First-principles data

perovskite SrHfS3 (Pnma), (100) surface, 7.0 Å film / DFT-HSE06 / E_vac − E_VBM: 6.6 eV